First-principles data

PBEsol on r²SCAN geometries gives Ru substituting for Cu in amorphous Cu50Zr50 (avg. over sites) (remark: not checked against measurements; a learned potential made the glass; some hops end in hardly any well; only 2 sites gave a value; sites were chosen for an easy hop of the host's atom) an energy barrier for hopping into an adjacent Cu vacancy of 1.16 eV. DFT-r2SCAN predicts that Mo substituting for Cu in amorphous Cu50Ta50 (avg. over sites) (remark: not checked against measurements; a learned potential made the glass; only 1 site gave a value; sites were chosen for an easy hop of the host's atom) has an energy barrier for hopping into an adjacent Cu vacancy of 1.08 eV.